Calculated properties

DFT (PBEsol) gives a (112̄0) slab of ordered Hf₀.₅Ti₀.₅N (space group No. 166) (film thickness 7.7 Å) a surface energy per unit area of 3.01 J m-2.

DFT (PBEsol) gives Sr₂Cu₃O₅ (space group No. 65) a formation energy of -1.55 eV atom⁻¹.

HSE06 hybrid DFT gives a thin film exposing the (100) face of BaGaAlTe₄ (around 8 Å in thickness, indices relative to the ordered structure's axes, outermost Te exchanged for Se) a calculated bandgap energy of 2.80 eV.

BEEF-vdW gives In3GaP4 (space group Pm-3m) a DOS within ~0.4 eV of E_F of 0.490 states/eV per atom.

r2SCAN meta-GGA predicts that Au substituting for Zn in InGaZnO4 (space group R3m) (1 in 4) has a unit-cell parameter a of 3.354 angstrom, a unit-cell parameter c of 25.73 angstrom, a mean dopant-site bond length (CN = 4) of 2.221 angstrom and an atomic volume change ΔΩ/Ω_0 of 2.491 %.

r2SCAN meta-GGA gives a (001) slab of sodium monophosphide (space group No. 19) (film thickness 10.0 Å) a calculated min. direct gap of 1.444 eV.

r²SCAN+SOC predicts that a (010) slab of YRhGa (space group No. 62) (film thickness 8.5 Å) has a work function Φ of 3.75 eV.

DFT (PBEsol) predicts that a (101̄0) slab of AuBi (space group No. 194) (film thickness 15.9 Å) has a work function Φ of 4.04 eV.

r2SCAN meta-GGA predicts that the (110) surface of LaY5Al4 (space group P4/mmm) (10.0 Å film) has a mean distance to the closest neighbouring atom of 3.105 angstrom, a film thickness (nucleus to nucleus) of 8.034 angstrom and a shortest interatomic distance of 2.998 angstrom.

r2SCAN meta-GGA predicts that a neutral Ru-on-Ir antisite defect (Ru(Ir)) in RuIr₃O₈ (space group No. 148) (24-atom supercell, elemental reference states) (remark: doubtful) has an E_form of -0.83 eV.

DFT (PBEsol) gives ordered Zn₂Si₀.₅Ge₀.₅O₄ (space group No. 82) a CBM effective mass of 0.29 m0.

HSE06 hybrid DFT predicts that Ba2Ga3Sn5 (space group P-4m2) has a DOS within ~0.4 eV of E_F of 0.356 states/eV per atom.

HSEsol predicts that Hf₄Ni₄Bi₃Sb (space group No. 42) has a calculated bandgap energy of 0.00 eV.

r²SCAN+D3(BJ) predicts that the (100) surface of Mg5Sb (space group Cmmm) (8.9 Å film) has a surface energy per unit area of 0.81 J m-2.

SG4 predicts that Hf2Se3 (space group R-3) has a DOS within ~0.4 eV of E_F of 0.424 states/eV per atom.

Stillinger-Weber (force field) gives ordered Cd₀.₇₅Zn₀.₂₅S₀.₇₅Te₀.₂₅ (space group No. 156) an average volume per atom of 25.4 A^3/atom.

rVV10 gives a (110) slab of Ti₂NbCN₂ (space group No. 107) (film thickness 10.7 Å) (remark: doubtful: it includes the strain energy of another functional's geometry) a surface energy per unit area of 1.57 J m-2.

TM predicts that a thin film exposing the (101̄0) face of MgLaPd₂Ge₂ (around 8 Å in thickness, indices relative to the ordered structure's axes, outermost Pd exchanged for Ag) has a work function Φ of 4.35 eV.

DFT (PBEsol) gives Pd₃Te₄ (space group No. 227) a bulk modulus of 87 GPa.

SCAN+rVV10 predicts that Cd₂Pb₃Sn₃S₈ (space group No. 25) (remark: doubtful: it includes the strain energy of another functional's geometry) has a mixing energy relative to Pb₅Sn₃S₈ and Cd₅Sn₃S₈ in the Pmm2 structure of 18.56 meV atom⁻¹.

HSE06 hybrid DFT predicts that Cd4S2TeSe (space group I-4) has a ρ_calc of 5.227 g/cc, a mean distance to the closest neighbouring atom of 2.606 angstrom, a unit-cell parameter a of 6.122 angstrom, a unit-cell parameter c of 12.21 angstrom, an average distance from Se to its 4 nearest neighbors of 2.675 angstrom and an average distance from Te to its 4 nearest neighbors of 2.804 angstrom.

DFT (PBEsol) predicts that Ti₄NbCN₄ (space group No. 139) has an elastic modulus C33 of 653.8 GPa, an elastic modulus C44 of 169.7 GPa, an isotropic Poisson ratio (VRH) of 0.226, a polycrystalline longitudinal sound velocity of 9.738 km/s, a transverse elastic wave velocity in the polycrystal of 5.797 km/s and an elastic-constant Debye temperature T_D of 896.2 K.

optB88-vdW gives tungsten mononitride (space group No. 109) a calculated bandgap energy of 0.00 eV.

HSE06 hybrid DFT predicts that the (110) surface of HfAu2Zn (space group Fm-3m) (6.9 Å film) (remark: doubtful: it includes the strain energy of another functional's geometry) has a surface energy per unit area of 1.43 J m-2.